DFT (PBEsol) predicts that the band of the bend of OH bonded to Si (mixed with the Si-O stretch of OH bonded to Si; motion of the slab's own bonds; the higher in wavenumber of 2 such; 2 modes per cell) at the reacting site before the step O-SiMe3* + HfCl4 → O-HfCl3* + SiMe3Cl (earlier: SiMe3(NMe2) binds at O-H and loses NMe2 as HNMe2) on α-cristobalite SiO<sub>2</sub>(101) surface with 4.9 single silanol groups per nm² (1.6 nm² per periodic cell) (remark: not checked against measurements) has an absolute IR intensity A per cell (E-field perpendicular to the surface) of 11 km/mol.

transition-state theory on RPBE gives a single Cu adatom at a close-packed step of Ni(100) (remark: the same calculation in r2SCAN+rVV10 missed its lab check on barriers) a Γ<sub>edge</sub> per path for hops along the step foot at 25 °C of 4.2e+07 s⁻¹, a Γ<sub>edge</sub> per path for hops along the step foot at 100 °C of 4.1e+08 s⁻¹, a Γ<sub>edge</sub> per path for hops along the step foot at 250 °C of 5.5e+09 s⁻¹ and a Γ<sub>edge</sub> per path for hops along the step foot at 400 °C of 2.3e+10 s⁻¹.

LC-ωPBE-D3(BJ)/SMD//B3LYP-D4 gives the aqueous cleavage of the Si-O bond of Si(OH)3-OH by H3PO4 with H3O⁺ (3 further explicit waters, etchant at 1 mol/L, its parts already together, associative path) (remark: this method missed its lab check; the change with temperature is unreliable) a log10 of the Eyring rate constant per bond (s⁻¹) at 80 °C and 1 M preassociated etchant of 2.5 and a log10 of the Eyring rate constant per bond (s⁻¹) at 160 °C and 1 M preassociated etchant of 2.4.

LAK on r2SCAN geometries predicts that an H atom (neighbours Zn at 1.85 Å (which has 4 O), In at 2.02 Å (5 O), Zn at 2.10 Å (4 O); nearest O at 2.47 and 2.49 Å) at an O vacancy with one H 2.6 Å away (charge -1; as H on metal; the missing O was bonded to 1 In, 1 Ga and 2 Zn; the metals nearest to the vacant site are Ga at 1.6 Å, In at 1.7 Å, Zn at 2.2 Å, Zn at 2.3 Å and Zn at 3.6 Å) in amorphous In-Ga-Zn oxide (In:Ga:Zn = 2:1:1) (remark: such values missed their lab check, which had only other elements; a learned potential made the glass; metals trap two of the electrons, and in HSE06 such forms are almost never as stable as charge +1) has a quadrupolar coupling C_Q(²H) of 0.030 MHz and an asymmetry parameter η of the electric field gradient tensor of 0.37.

r2SCAN+rVV10 gives the reaction Ni(py)* + pyridine(g) → Ni(py)2* (py = pyridine) at a top Ni atom (originally bonded to 5 F) on NiF<sub>2</sub>(110) slab (1.20 nm² slab cell) (remark: not checked against measurements; a state may be metastable) an energy of reaction for ligand uptake of -0.43 eV.

r2SCAN+rVV10//rev-vdW-DF2 gives SiH<sub>2</sub>I<sub>2</sub> on Si-terminated NbSi<sub>2</sub>(10-12) with a preadsorbed N(CH<sub>3</sub>)<sub>2</sub> density of 3.9 × 10¹⁴ cm⁻² (slab cell with a surface area of 1.53 nm²) (remark: the same calculation in rev-vdW-DF2 missed its lab check on clean surfaces; an adsorbed state may be short-lived; it may split as it lands) a binding energy to the surface (negative if bound) of -0.39 eV.

ωB97M-V//ωB97X-D3(BJ) predicts that the product complex of the gas-phase protolysis Co(CH2CHCH2)(CO)3 + H2O2 → Co(OOH)(CO)3 + CH3CHCH2 (singlet) (remark: not checked against measurements) has an enthalpy minus the summed enthalpies of the isolated reactants, all at 298 K of -13.1 kJ/mol.

PBE0-D3(BJ)/SMD//B3LYP-D4 predicts that the cleavage of the Ge–Si bond by aqueous OH⁻ in the Ge(SiH<sub>3</sub>)(OH)<sub>2</sub>-SiH<sub>3</sub> cluster model of SiGe (1 explicit waters beyond the reactants, c(etchant) = 1 mol/L, associative) (remark: this method missed its lab check; with so few waters the separated reactants lie too high, so the etchant seems too reactive) has a ΔG(separated reactants → reactant complex) at 25 °C of -14.1 kJ/mol, a ΔG at 25 °C from the separated reactants to the first transition state (Ge–O bond formation with hydrogen transfer) of 10.8 kJ/mol, a free energy of intermediate 1 (adduct) at 25 °C with respect to the separated reactants of 6.0 kJ/mol, a Gibbs free energy change ΔG on going from the separated reactants to the second TS (Ge–Si scission) at 25 °C of 50.8 kJ/mol, a Gibbs free energy of the second intermediate (bond cleaved, new group on the central atom) relative to the separated reactants at 25 °C of 40.3 kJ/mol and a relative Gibbs energy of the third transition state (hydrogen transfer, 25 °C, separated reactants = 0) of 47.4 kJ/mol.

HISS gives an Al vacancy near the SiO<sub>2</sub>/polar-Al<sub>0.25</sub>Ga<sub>0.75</sub>N interfaces (0.6 Å into the Al0.25Ga0.75N from interface 1, the metal face, (0001), of Al0.25Ga0.75N against SiO2, at a site bonded to 3 N + 1 O) (remark: one site in one model; a metastable level in HSE06; a broken-symmetry spin state; the same calculation in HSE06 missed its lab check) an E(0/-1) − E<sub>V</sub>, with E<sub>V</sub> of Al<sub>0.25</sub>Ga<sub>0.75</sub>N of 1.83 eV.

HSE06 on r2SCAN geometries gives a Zn atom (bonded to 5 O; 3.77 Å from the defect) at interstitial H (charge -1; as H on metal; nearest metals Zn at 1.6 Å, Zn at 1.7 Å, Zn at 2.0 Å, Zn at 2.7 Å and Zn at 3.4 Å) in amorphous GaZnO_x (Ga/Zn = 1/2) (remark: such values missed their lab check; a learned potential made the glass; usually not the lowest form at this charge) a ⁶⁷Zn NMR quadrupolar coupling parameter C_Q of 7.3 MHz.

HSE06 on r2SCAN geometries predicts that an interstitial germanium impurity in amorphous hydrogenated silicon-rich nitride (SiN:H, 13% H) (ground-state site in each structural model, averaged over models) (remark: not checked against measurements; the glass is a bond-switching model; a charge between them is left out, as it didn't stay on the guest; inside a band) has a charge-state transition level (2+/4+) referenced to the VBM of -0.26 eV.

HSE06 on r2SCAN+rVV10 geometries predicts that vacancy-compensated Li-doped wurtzite Zn<sub>0.67</sub>Mg<sub>0.33</sub>O (Li on 8.33% of cation sites, vacancies on 4.17% of O sites) (zero stress, single Zn<sub>28</sub>Mg<sub>16</sub>Li<sub>4</sub>O<sub>46</sub> SQS, lowest-energy unconstrained switching path found, 48 f.u. reversed) (remark: not checked against measurements) has an activation barrier for ferroelectric switching of 51.7 meV per formula unit.